PET-OMAD-S (machine-learned potential) run on PdCaSiN [#129] finished: volume = 16 Å³ per atom
DFT-LDA run on MnHfN2 [P3m1] finished: volume = 10 Å³ per atom
DFT (PBEsol) run on Rb2TeCl4I2 [#87] finished: elastic Debye temperature = 109.2 K
WC run on VMg2O3 [#71] finished: largest spin moment on one atom = 2.189 μB